First-principles data

Crystal  Symmetry  Functional  Refractive index at long wavelengths  Electronic permittivity  Refractive index at 589 nm  Birefringence at long wavelengths  Birefringence at 589 nm  Onset of direct absorption at 1 per μm [eV]
HgGeBr2  R3m  r²SCAN+rVV10 shifted to the HSE06 gap  2.53  6.39  2.77  0.024  0.045  2.84
CuPtTaO6  P42nm  r²SCAN shifted to the HSE06 gap  3.07  9.43  3.20  0.040  0.350  1.54
C22H14N2  P-1, #2  r²SCAN+rVV10 shifted to the HSE06 gap  1.90  3.62  2.01  0.780  0.953  3.38
BaAs  P-6m2  r²SCAN+rVV10 shifted to the HSE06 gap  2.80  7.81  3.12  0.694  0.802  1.47